Simulation summary

We ran HSE06 ΔSCF on r2SCAN geometries on the O atom (of those within 4 Å) whose 1s level changes most at interstitial H (charge -1) in amorphous Ga-Zn oxide (Ga:Zn = 2:1) (remark: not checked against measurements; a learned potential made the glass; some sites include a lasting rearrangement of the glass; most sites probably have a lower form) and found that its site-to-site variation (1σ) in the O 1s core-level shift across 32 sites is 0.45 eV.